With DFT (PBEsol), we obtain for anhydrite II (calcium sulphate) ((001) plane strained biaxially by -2.4%, remaining dimensions unchanged) an electron effective mass m* of 0.53 m₀.

Calculations on tetragonal ordered PbHf0.5Ti0.5O3 (P4mm) with DFT (PBEsol) (remark: doubtful) yield an electron effective mass m* of 0.96 m₀.